Computed values

With HSE06 hybrid DFT, we obtain for Y-site Cu (Cu(Y)) in cubic Y2O3 (Ia-3) (charge +2, spin 1, on the Y site with 6 O at a mean 2.28 Å, about C1 symmetry, nucleus: O with 1 Cu at 1.90 Å and 3 Y at 2.30 to 2.51 Å, 2.94 Å from the atom with the most spin) (remark: a lower, rearranged state exists) an isotropic ¹⁷O hyperfine coupling a of -2.78 MHz, an axial ¹⁷O hyperfine coupling b (A∥ = a + 2b) of -3.15 MHz, a quadrupole coupling eQVzz/h of ¹⁷O of -7.06 MHz, a field-gradient asymmetry η of 0.31, a net spin on the atom (in its Voronoi cell) of 0.034 electrons and a net s spin on the atom (in its PAW sphere) of 0.001 electrons.
Calculations on the recoil ejection of AlCl from the surface of (100)-oriented aluminum with 12.6 × 10¹⁴ chlorine atoms/cm² added to its bare surface (kick along the outward normal to the group fragment of 1 Al and 1 Cl as a whole with ligands that it shared with its neighbours, which has 4 Al-Al and 1 Cl-Al bonds to the surface and whose Al lies 3.74 Å below the highest atom, 1.27 nm² cell at 0 K) with r2SCAN molecular dynamics (remark: not checked against measurements) yield an outward kinetic energy left to the fragment of 1 Al and 1 Cl once it has escaped (estimated after a recoil of 5.922 eV) of 0.26 eV, an outward kinetic energy left to the fragment of 1 Al and 1 Cl once it has escaped (estimated after a recoil of 6.352 eV) of 0.64 eV and an outward kinetic energy left to the fragment of 1 Al and 1 Cl once it has escaped (estimated after a recoil of 7.016 eV) of 1.23 eV.
Calculations on a Ga DB backed by three As atoms near the GaAs(110)/HfO2 interface (1.0 Å into the GaAs from interface 1, the upper (110) face of GaAs against HfO2, total charge 0, reaction: Ga• + H2O → Ga-OH + H) with RPBE (remark: one path at one site in one model; the released atom ends up bonded, not free; may include a change elsewhere in the stack; not checked against measurements) yield an energy of the transition state relative to the neutral dangling bond alone and H2O in the gas of 1.46 eV and an energy of the final state relative to the neutral dangling bond alone and H2O in the gas of 0.37 eV.
Calculations on gaseous Mo(CO)6 (name: hexacarbonylmolybdenum) with G0W0@ωB97X-D3(BJ)//ωB97X-D3(BJ) (remark: not checked against measurements) yield a binding energy of occupied level 7 (counted from the highest, with levels of like energy grouped) of 18.9 eV, a binding energy of occupied level 8 (counted from the highest, with levels of like energy grouped) of 19.4 eV and a binding energy of occupied level 9 (counted from the highest, with levels of like energy grouped) of 34.9 eV.
Calculations on the exit-channel complex of the gas-phase Nb(CH3)3Cl2 + OH → Nb(CH2)(CH3)2Cl2 + H2O abstraction (doublet) with PW6B95-D3(BJ)//ωB97X-D3(BJ) (remark: not checked against measurements) yield an enthalpy at 298 K relative to the separated reactants of -97.6 kJ/mol.
Calculations on N on O's site next to Sr on Hf's site in HfO2 (Pca21) (charge +1, at a 3-fold site of O, C1 symmetry) with r2SCAN meta-GGA (remark: the structure may be metastable in r2SCAN) yield a mean distance from N to 2 O neighbours (for the defect's N) of 1.472 Å and a net spin moment of 0 μB.
With HSE06 ΔSCF, we obtain for a Hf atom (bonded to 5 O at 1.97 to 2.20 Å; 2.0 Å from the defect's centre; 1.8 Å into the monoclinic HfO2 from the interface) at an O vacancy (charge -2; 3.5 Å into the monoclinic HfO2 from the interface) in a stack of m-HfO2(001)/a-SiO2 heterostructure (remark: atoms' shifts narrowly missed their lab check; one small model of the interface; the frozen core made Hf's shifts 21% too large in test molecules) a core-level Hf 4f binding-energy shift (relative to the same atom without the defect) of -2.33 eV.
With binary-encounter-Bethe (BEB) theory on G0W0 levels//ωB97X-D3(BJ), we obtain for gaseous IrOI (name: iodooxoiridium) (remark: not checked against measurements; a ground state's spin is unsure; spin-contaminated) a total electron-impact ionization cross section at 70 eV of 12.7 Å², a total electron-impact ionization cross section at 100 eV of 12.2 Å², a total electron-impact ionization cross section at 200 eV of 9.65 Å², a total electron-impact ionization cross section at 500 eV of 5.67 Å² and a total electron-impact ionization cross section at 1000 eV of 3.44 Å².
Calculations on inward migration of sulfur at the Ni/Si-terminated (111) surface of NiSi (axes b < a < c, 1.3 S atoms/nm², from its most stable site up to 2.15 Å deep to that 2.15 to 4.3 Å deep) with r2SCAN+rVV10 on rescaled rev-vdW-DF2 geometries (remark: not checked against measurements; a whole plane shifted sideways, so it may depend on the slab's size; metastable, as a structure with a displaced host atom lies over 1 eV lower; the saddle leads to a state with a displaced host atom; not the effective barrier, as the route passes a lower minimum that would trap the atom) yield an energy of the saddle point relative to the starting site (without zero-point energy) of 0.12 eV.
Calculations on interstitial Li in monoclinic As2Se3 (P21/c) with r2SCAN+rVV10 with HSE06 band edges (remark: the carriers may be the host's own; a lower state may be missing; a further charge may be stable) yield an only stable charge of 1 e.
Calculations on an O atom (bonded to 3 In; 3.40 Å from the defect) at interstitial H (charge -1; as a hydroxyl; nearest metals In at 2.6 Å, In at 2.7 Å, In at 2.7 Å, In at 2.8 Å and In at 2.9 Å) in amorphous In2O3 with LAK on r2SCAN geometries (remark: such values missed their lab check; a learned potential made the glass; it may ionize in a larger cell; metals trap two of the electrons, and in HSE06 such forms are almost never as stable as charge +1; includes a lasting rearrangement of the glass) yield a quadrupole coupling C_Q of ¹⁷O of 3.86 MHz.
Calculations on an O atom (in a molecule with no bond to the surface; bonded to C and Hf; O-C 1.39 Å, O-Hf 1.93 Å; one of 3 alike) of intact adsorbed Hf(OMe)4 on Ru(0001), with a full layer of H in fcc hollows (coverage 0.99 per nm²) with r2SCAN ΔSCF on r2SCAN+rVV10 geometries (remark: not checked against measurements) yield an initial-state part of the O 1s shift (relative to O bonded to C and Hf in gaseous Hf(OMe)4, after adding the adsorbate-free surface's work function) of 0.72 eV.
Calculations on the reaction O-H* + Sn(NMe2)4 → O-Sn(NMe2)3* + HNMe2 (first ligand exchange) on hydroxylated monoclinic ZrO2(-111), with 2.3 terminal OH, 2.3 bridging OH and 2.3 H2O per nm² (1.33 nm² cell) with HSE06-D3(BJ)//r2SCAN+rVV10 (remark: not checked against measurements) yield an adsorption energy before reaction (negative if bound) of -1.45 eV, a reaction energy (from the separated reactants to the separated products) of -0.54 eV, a reaction energy (from the separated reactants to the separated products, at the best site found) of -1.71 eV, a reaction energy (from the separated reactants to the adsorbed products, before desorption) of -1.44 eV and a desorption energy of the gaseous product of 0.90 eV.
Calculations on one Ne atom in vitreous Zr2Al2O7 (at one cell's lowest site, centred 2.04 Å from the nearest atom of the undisturbed glass, closest contact Ne to O 2.46 Å, at rest) with r2SCAN+rVV10 (remark: a learned potential made the glass; bonds of the glass change) yield a Bader charge of Ne of -0.06 e, a largest displacement of an atom of the glass of 1.04 Å, a strain energy of the glass of 0.46 eV and a strain energy that stays once the gas is removed of 0.29 eV.
With G0W0@ωB97X-D3(BJ)//ωB97X-D3(BJ), we obtain for gaseous La(iPrCp) (name: (isopropylcyclopentadienyl)lanthanum) (remark: not checked against measurements; a ground state's spin is unsure; spin-contaminated) a binding energy of occupied level 19 (counted from the highest, with levels of like energy grouped) of 25.0 eV, a binding energy of occupied level 20 (counted from the highest, with levels of like energy grouped) of 25.2 eV and a binding energy of occupied level 21 (counted from the highest, with levels of like energy grouped) of 27.2 eV.
With LAK on r2SCAN geometries, we obtain for an In atom (neighbours O at 2.14, 2.14, 2.14, 2.26, 2.33 and 2.45 Å; nearest metal Zn at 3.06 Å; 2.08 Å from the defect) at an O vacancy (charge +2; the missing O was bonded to 2 In and 2 Zn; nearest metals In at 2.1 Å, Zn at 2.4 Å, In at 2.5 Å, Zn at 2.7 Å and Zn at 2.9 Å) in amorphous 5:1:3 indium-gallium-zinc oxide (remark: such values missed their lab check, which had only other elements; a learned potential made the glass; includes a lasting rearrangement of the glass) a quadrupole coupling C_Q of ¹¹⁵In of -221 MHz and a field-gradient asymmetry η of 0.61.
Calculations on an O atom (bonded to 2 Ga and 1 Zn; 2.57 Å from the defect) at an O vacancy (charge +2; the missing O was bonded to 1 Ga and 3 Zn; nearest metals Zn at 2.2 Å, Ga at 2.2 Å, Zn at 2.2 Å, Zn at 2.6 Å and Ga at 3.2 Å) in amorphous In-Ga-Zn oxide (In:Ga:Zn = 2:1:3) with r2SCAN meta-GGA (remark: not checked against measurements; a learned potential made the glass; includes a lasting rearrangement of the glass; without the cell's charged background, about 0.2 eV higher per unit of positive charge; with the core hole its sign may differ) yield an initial-state O 1s binding-energy shift (relative to its element's mean in the defect-free film) of 0.72 eV and an initial-state O 1s binding-energy shift (relative to the same atom without the defect) of 0.27 eV.
Calculations on Sc_Ga at a c-type screw threading dislocation in GaN (P6_3mc) (Burgers vector [0001], line along [0001], lowest core structure found, one defect per 10.4 Å of line) with r2SCAN meta-GGA (remark: this method missed its lab check in Si) yield a binding energy to the dislocation (positive if they attract, Fermi level 1.02 eV above the valence band) of 0.91 eV and a binding energy to the dislocation (positive if they attract, Fermi level 2.25 eV above the valence band) of 0.91 eV.
Calculations on an additional Ni atom dissolved in a-SiC:H (42% H) (charge +1, Fermi level at mid-gap, mean over cells' lowest sites) with r2SCAN meta-GGA (remark: not checked against measurements; the glass is a bond-switching model; the glass settled further in some cells) yield a solution energy (against bulk Ni) of 2.44 eV and a solution energy (against a free Ni atom) of -2.15 eV.
Calculations on Ge-site Cr (Cr(Ge)) in zinc-blende Ge0.5Si0.5 (F-43m) (ordered model, charge -1, 3 unpaired electrons, no free-carrier scattering, 1e20 defects/cm³) with PBEsol (partly with r2SCAN force constants) + T-matrix and Boltzmann transport (remark: the same calculation in r2SCAN missed its lab check on dopants that give free carriers; leaves out scattering by the defect's spin or reorientation; rough, as its electronic state depends on the k-points; the real, disordered material conducts heat much less well) yield a lattice thermal conductivity at 300 K (with only the defect's mass change) of 98.5 W/(m K) and a lattice thermal conductivity at 300 K (with only the defect's force-constant change) of 23.7 W/(m K).
With r2SCAN meta-GGA, we obtain for defect complex of an oxygen vacancy and an added nitrogen atom near the a-Al2O3/a-InGaZnO4 heterointerface (1.6 Å into the amorphous InGaZnO4 from interface 2) (remark: one site in one model; includes a wider rearrangement of the stack; a lower structure may be missing; an unsure charge correction; not checked against measurements) a binding energy (positive if bound) relative to a free N atom (Fermi level at the VBM of amorphous InGaZnO4) of 6.31 eV and a binding energy (positive if bound) relative to a free N atom (Fermi level at mid-gap of amorphous InGaZnO4) of 4.04 eV.
With LAK on r2SCAN geometries, we obtain for an O atom (bonded to 1 In and 3 Zn; 3.77 Å from the defect) at an O vacancy (charge +2; the missing O was bonded to 2 In and 2 Zn; nearest metals Zn at 2.2 Å, Zn at 2.2 Å, Ga at 2.7 Å, In at 2.8 Å and In at 2.9 Å) in amorphous 1:1:4 indium-gallium-zinc oxide (remark: such values missed their lab check; a learned potential made the glass) a quadrupole coupling C_Q of ¹⁷O of 2.71 MHz.
With r2SCAN meta-GGA, we obtain for an ordered alloy formed by replacing 1 out of every 8 N atoms with Cl in TiN (Fm-3m) (neutral Ti8N7Cl cell of symmetry Fm-3m, in tension along [100], other stresses relaxed) a volume change (at 1% tensile strain) of 0.7 %, a volume change (at 2.5% tensile strain) of 1.7 %, a volume change (at 5% tensile strain) of 3.4 %, a volume change (at 7.5% tensile strain) of 5.0 %, a volume change (at 10% tensile strain) of 6.6 % and a volume change (at 12.5% tensile strain) of 8.2 %.
With r2SCAN+rVV10, we obtain for one CH4 molecule on free-standing monolayer h-BN, 13-atom hole (three rings about one B), 9 rim atoms each with one H (at the transition state for passing through) a distance of its centre of mass from the sheet's mid-plane of 0.49 Å, a lateral distance of its centre of mass from the defect's centre of 0.09 Å, a Bader charge of the molecule of 0.01 e, a shortest distance from the molecule's H to the sheet's H of 2.18 Å, a longest C-H bond length in the molecule of 1.091 Å and a widening of the opening (mean in-plane move of the nearest atoms away from the guest) of 0.00 Å.
With HSE06 on r2SCAN+rVV10 geometries, we obtain for polar orthorhombic HfO2 (No. 29) with 3.12% of the anions replaced by N and 1.56% of the O sites vacant to balance charge ((111) film at +2% biaxial strain, Hf32O61N2 cell, uniform polarization reversal with the polar and spacer layers swapping roles) (remark: not checked against measurements; may be too low, as this method's own top may lie elsewhere; another path to the same state is lower) a switching barrier of 53.0 meV per formula unit.
With HSE06 on r2SCAN geometries, we obtain for a Zn atom (bonded to 4 O; 2.98 Å from the defect) at an O vacancy holding two H (charge 0; as two H on metals; the missing O was bonded to 3 In and 1 Zn; nearest metals In at 2.1 Å, In at 2.1 Å, Zn at 2.3 Å, In at 2.5 Å and Zn at 2.9 Å) in amorphous In-Ga-Zn oxide (In:Ga:Zn = 3:1:1) (remark: such values missed their lab check; a learned potential made the glass) a quadrupole coupling C_Q of ⁶⁷Zn of 18.2 MHz.
Calculations on an O atom (bonded to 2 In, 1 Ga and 1 Zn; 2.67 Å from the defect) at an O vacancy (charge +2; the missing O was bonded to 2 In and 1 Zn; nearest metals In at 2.3 Å, Zn at 2.6 Å, Zn at 2.8 Å, In at 2.9 Å and Zn at 3.2 Å) in amorphous In-Ga-Zn oxide (In:Ga:Zn = 2:1:2) with LAK on r2SCAN geometries (remark: such values missed their lab check; a learned potential made the glass) yield a quadrupole coupling C_Q of ¹⁷O of -1.66 MHz.
Calculations on B on Si's site with added H near the interface of Si3N4 on Si(001) (0.7 Å into the Si from interface 1) with HSE06 hybrid DFT (remark: one site in one model; shallow levels aren't counted; includes a wider rearrangement of the stack) yield a stable charge across the gap of Si of 0.00 e.
With optB88-vdW//rev-vdW-DF2, we obtain for the reaction Sc(acac)3* → Sc(CH3C(O)CHC(CH2)O)(acac)2* + H* on Al/Sc-terminated Al3Sc(111) precovered with 1.5 acac per nm² (2.03 nm² cell, acac: acetylacetonate) (remark: the same calculation in rev-vdW-DF2 missed its lab check on clean surfaces' barriers; the barrier may be too high, as the path starts above the reactants' lowest state; the layer rearranges into a higher form than its reference, and a lower one may exist; it binds differently on the clean surface) an energy of the transition state less that on the clean surface, both relative to the gas of 0.73 eV.
Calculations on a complex of O-site C and Hf-site Mg (C(O)–Mg(Hf)) in ordered Hf0.5Zr0.5O2 (Pc) (an ordered alloy, in its lowest form at each charge) with HSE06 hybrid DFT (remark: not checked against measurements) yield a relaxation volume (charge -2, Fermi level at the valence band top) of 7.2 Å³, a relaxation volume (charge -2, Fermi level at the conduction band bottom) of 3.7 Å³, a slope of the formation energy with tensile biaxial strain in the (001) plane (charge -2, Fermi level at the valence band top) of -62 meV/% and a slope of the formation energy with tensile strain under uniaxial stress along [100] (charge -2, Fermi level at the valence band top) of 110 meV/%.
With r2SCAN meta-GGA, we obtain for a complex of As-site S and a missing Ga atom (S(As)–v(Ga)) in cubic GaAs (charge -2, C3v symmetry, atom: the defect's S, with 3 Ga as neighbours) a single-atom (Einstein) wavenumber (stiffest axis, with all other atoms held) of 272 cm-1, a single-atom (Einstein) wavenumber (middle axis, with all other atoms held) of 272 cm-1 and a single-atom (Einstein) wavenumber (softest axis, with all other atoms held) of 187 cm-1.
With r2SCAN meta-GGA, we obtain for a complex of Al-site Ga and a missing Al atom (Ga(Al)–v(Al)) in 2H-AlN (net spin 2 μB at charge -1 and 1 μB at charge -2) (remark: such values missed their lab check) a relaxation energy (charge -1, from the geometry of charge -2) of 0.47 eV, a Huang Rhys factor (charge -1, from the geometry of charge -2) of 7.0, an effective phonon energy (charge -1, along the -1/-2 configuration coordinate) of 52 meV, a relaxation energy (charge -2, from the geometry of charge -1) of 0.53 eV, a Huang Rhys factor (charge -2, from the geometry of charge -1) of 7.5 and an effective phonon energy (charge -2, along the -1/-2 configuration coordinate) of 57 meV.